First-principles data

## hexagonal HgInO2 (P63/mmc)
MACE-MPA-0 (machine-learned potential) results
remark: without LO-TO splitting
highest Γ-point phonon frequency: 476 cm^-1

## rhombohedral Al8BSi5 (R-3m)
PET-OMat-S (machine-learned potential) results
remark: without LO-TO splitting
highest Γ-point phonon frequency: 416 cm^-1

## NiAs-type MnSe (P63/mmc)
PET-OMat-S (machine-learned potential) results
remark: without LO-TO splitting
highest Γ-point phonon frequency: 185 cm^-1

## monoclinic Ir2PtRuSi4 (Pm)
SevenNet-l3i5 (machine-learned potential) results
remark: without LO-TO splitting
highest Γ-point phonon frequency: 421 cm^-1